First-principles data

HSE06 gives alpha-Li6UO6 a computed Eg (direct) of 4.163 eV.